First-principles data

Task: estimate the HSE06+D3 result for CuAlTe2 (space group I-42d) (anion: Te).
Answer: energy of hydrolysis to H2Te -0.70 eV per H₂O

Q: What does PBEsol give for BCNb$_2$ (space group Cmcm)?
A: The phonon-limited resistivity at 300 K is 23.9 μΩ cm.